Formula & Symmetry & System & Functional & Energy relative to the Pm order with 25% unlike pairs [meV/atom] \\
\hline
W4S5Se3 & Pm & Pm order with 46% unlike pairs & PET-OMAD-S+D3(BJ) (machine-learned potential) & 0.747 \\